| Formula | Symmetry | System | Theory | Remark | Result |
|---|---|---|---|---|---|
| Ge3Si3P4As2 | - | free-standing 2D crystal | r²SCAN | doubtful | electron affinity (EA) 3.86 eV |
| In2NAs (11-20) surface | P3m1 | 5.8 Å thick film | revPBE | doubtful: it includes the strain energy of another functional's geometry | surface energy per unit area 0.27 J/m^2 |
| Nb6BC3 | C2 | neutral missing Nb atom (site 4 of 4), 30-atom simulation cell | optB88-vdW | - | N(E) within ~0.4 eV of E_F 0.425 states/eV per atom |
| Sr2TiO4 | Fmmm | neutral Sr vacancy, under -2% of biaxial strain in the (110) plane (on the ordered crystal's own axes), 35-atom cell, from the pure elements | SCAN | doubtful: it includes the strain energy of another functional's geometry | defect formation enthalpy ΔH_f 9.06 eV |
| Ti2CO (10-10) surface | R-3m | 3.5 Å thick film | PBEsol | - | mean nearest-neighbour distance 1.973 Å; extent of the slab's atomic coordinates along the surface normal 4.179 Å; minimum interatomic distance 1.878 Å |
| AlGaAs2 | Cm | neutral missing As atom (site 4 of 4), 36-atom simulation cell | LDA | doubtful | net spin magnetisation per cell 0.460 Bohr magnetons; maximum atom-resolved spin moment 0.048 Bohr magnetons |
| HfSSe | - | substitutional I impurity at the Se site (site 1 of 3) in a sheet, substitution level 1/9 | LDA | - | ΔE_sub -0.10 eV |
| W2Si3Ge | Amm2 | (010) surface, 9.1 Å film | optB86b-vdW | doubtful: it includes the strain energy of another functional's geometry | surface energy per unit area 2.39 J/m^2 |
| rock-salt PbSe (110) surface | - | 8.6 Å thick film | HSEsol | - | IP 5.12 eV |
| CdZn2Se3 | Imm2 | - | MACE-MPA-0 (machine-learned potential) | - | formation enthalpy -0.69 eV/atom |
| Zn2PBr | P3m1 | - | LDA | doubtful: it includes the strain energy of another functional's geometry | formation enthalpy -0.43 eV/atom |
| orthorhombic WTe2 | - | free-standing 2D crystal, 2-layer slab | LDA | - | N(E) within ~0.2 eV of E_F 0.199 states/eV per atom |
| LaIrIn5 | P4/mmm | - | optB88-vdW | - | N(E) within ~0.4 eV of E_F 0.374 states/eV per atom |
| MoIr | R-3m | (10-10) surface, 3.9 Å film | PBEsol | - | N(E) within ~0.2 eV of E_F 1.048 states/eV per atom |
| ZrMoSe2Te2 | Pm | - | r2SCAN+rVV10 | - | cell length a 6.451 Å; lattice parameter b 3.258 Å; unit cell dimension c 7.538 Å; ρ_calc 6.635 g/cc; mean nearest-neighbour distance 2.664 Å; lattice parameter β (conventional cell) 108.5 degrees |
| Pd2Au3Ag | C2/m | - | PBEsol | - | calculated E_g 0.00 eV |
| NaGaSe2 (101) surface | I4/mcm | 7.4 Å thick film | optB88-vdW | doubtful: it includes the strain energy of another functional's geometry | surface energy per unit area 0.59 J/m^2 |
| rock-salt KF (110) surface | - | 20.6 Å thick film | PBEsol | - | electron affinity (EA) 0.81 eV |
| TaWN2 | Pmm2 | neutral W antisite on the Ta site, supercell size: 32 atoms, reference: pure elements | PBE | doubtful: it includes the strain energy of another functional's geometry | defect formation enthalpy ΔH_f 2.18 eV |
| AgGa4 | Ccce | - | PBEsol | - | formation enthalpy 0.00 eV/atom |
| TaNbTe8 | P422 | - | PBE+SOC | doubtful: it includes the strain energy of another functional's geometry | formation enthalpy -0.27 eV/atom |
| Na2CaOF2 | P4/mmm | La substituting for Ca, under +1% of biaxial strain in the (001) plane (on the ordered crystal's own axes), 1 in 4 | WC | - | calculated largest energy gap near the Fermi level 1.942 eV; calculated HOMO-LUMO energy gap ΔE_HL 0.000 eV |
| BeZn2S3 | P3m1 | - | rSCAN | doubtful | m_e* 0.24 m₀ |
| InN | F-43m | substitutional Si impurity at the N site, substitution level 1/16 | PBEsol | - | ΔE_sub 2.97 eV |